[BEEF-vdW] AgAl4 in R-3m: (ρλ)_c = 8.462 10⁻¹⁶ Ω m²
[r²SCAN] Cu₂AgB in R3m: (ρλ)_c = 12.39 10⁻¹⁶ Ω m²
[PBEsol] SrMgAg2Zn2 in P-3m1: (ρλ)_c = 21.12 10⁻¹⁶ Ω m²
[PBEsol] TaNi₃Al₂ in P4/mmm: (ρλ)_c = 11.74 10⁻¹⁶ Ω m²
[PBEsol] LaCu₄ in I4/mmm: (ρλ)_c = 15.22 10⁻¹⁶ Ω m²
[r²SCAN] BaCu₃B₂ in P6/mmm: (ρλ)_c = 12.34 10⁻¹⁶ Ω m²
[r²SCAN] Ga2NAs in P3m1, -1% biaxial strain in the (0001) plane: (ρλ)_c = 91.62 10⁻¹⁶ Ω m², strain energy E_s = 2.170 meV per atom, mean in-plane normal stress in the tension-positive convention = -2.163 GPa
[r²SCAN] BaCu₂Sn in R3̄m: (ρλ)_c = 45.60 10⁻¹⁶ Ω m²
[r²SCAN] Pd₂NiAl₃ in P4/mmm: (ρλ)_c = 10.23 10⁻¹⁶ Ω m²
[PBEsol] Y₂Zr₂GeSi in P4mm: (ρλ)_c = 28.48 10⁻¹⁶ Ω m², ν_H = 0.278, longitudinal acoustic velocity (polycrystalline average) = 5.126 km s⁻¹, transverse elastic wave velocity in the polycrystal = 2.842 km s⁻¹, θ_D from the mean sound velocity = 335.5 K
[r²SCAN] YAgAs in P63/mmc, on the lattice of YPdAs: (ρλ)_c = 10.66 10⁻¹⁶ Ω m²
[PBEsol] AgAl₅ in P3̄m1: (ρλ)_c = 8.812 10⁻¹⁶ Ω m²
[r²SCAN] Sr2ZnCuAs2 in P-6m2: (ρλ)_c = 389.5 10⁻¹⁶ Ω m²
[PBEsol] 4H-copper: (ρλ)_c = 6.985 10⁻¹⁶ Ω m², energy relative to fcc = 1.80 meV per atom
[r²SCAN] BaLu₂As₂ in I4/mmm, on the lattice of BaSc2As2: (ρλ)_c = 18.34 10⁻¹⁶ Ω m²
[r²SCAN] AgCuAl in P3̄m1, on the lattice of PtCuAl: (ρλ)_c = 11.89 10⁻¹⁶ Ω m²
[r²SCAN] YNi2Zn3 in P6/mmm: (ρλ)_c = 6.561 10⁻¹⁶ Ω m²
[r²SCAN] Hf₄AgGa in I422: (ρλ)_c = 13.38 10⁻¹⁶ Ω m²
[r²SCAN] AgCu₅ in R32, on the lattice of RhCu5: (ρλ)_c = 8.500 10⁻¹⁶ Ω m²
[PBEsol] α-ThSi2-type lanthanum disilicide: (ρλ)_c = 11.63 10⁻¹⁶ Ω m²
[r²SCAN] NiCuIn₄ in P4/mmm, on the lattice of NiAgIn4: (ρλ)_c = 11.47 10⁻¹⁶ Ω m²
[r²SCAN] ZrNb₂Al in P4/mmm: (ρλ)_c = 8.378 10⁻¹⁶ Ω m²
[PBEsol] AgPdSn in R3̄m: (ρλ)_c = 17.91 10⁻¹⁶ Ω m²
[r²SCAN] Hf4SeS in P-6m2: (ρλ)_c = 44.30 10⁻¹⁶ Ω m²
[r²SCAN] MgNiIn in I4mm (remark: doubtful): (ρλ)_c = 18.57 10⁻¹⁶ Ω m²
[r²SCAN] Ta₂VC₂Si in I4mm: (ρλ)_c = 225.6 10⁻¹⁶ Ω m²
[r²SCAN] Pt₃ZnGa₂ in P4/mmm: (ρλ)_c = 20.63 10⁻¹⁶ Ω m²
[r²SCAN] MgCu₂ZnGa₂ in P3̄m1, on the lattice of MgIr2ZnGa2: (ρλ)_c = 8.558 10⁻¹⁶ Ω m²
[PBEsol] YAuZnAl₂ in I4mm, on the lattice of YCuZnAl2: (ρλ)_c = 13.53 10⁻¹⁶ Ω m²
[PBEsol] Mg₅Pd in P4/mmm: (ρλ)_c = 10.77 10⁻¹⁶ Ω m²
[r²SCAN] SrZn2GeSi in I4mm: (ρλ)_c = 40.88 10⁻¹⁶ Ω m²
[PBEsol] Ca₂Pd₃Ge in R3̄m: (ρλ)_c = 12.37 10⁻¹⁶ Ω m²